Calculated properties

GGA-PBEsol run on Fe2CoNi(110) surface (space group P4/mmm), 8.2 Å thick film finished: net magnetic moment μ = 2.0 μB/atom
r²SCAN run on FeRh, thin film exposing the (110) face, approx. thickness 8 Å, Mg instead of the outermost Fe finished: net magnetic moment μ = 1.2 μB/atom